Calculated properties

Within rev-vdW-DF2, solid Mn(C12H28NP2S2)2 (C12H28NP2S2 has SMILES CC(C)P(=S)(N=P([S-])(C(C)C)C(C)C)C(C)C) (molecular crystal, sp. gr. P-1, Z(primitive) = 2) is found to have a mean Mn–S bond distance of 2.406 angstrom, a shortest intermolecular d(C···C) of 3.19 angstrom, a shortest intermolecular C···H distance of 2.67 angstrom and a shortest intermolecular d(H···H) of 2.19 angstrom.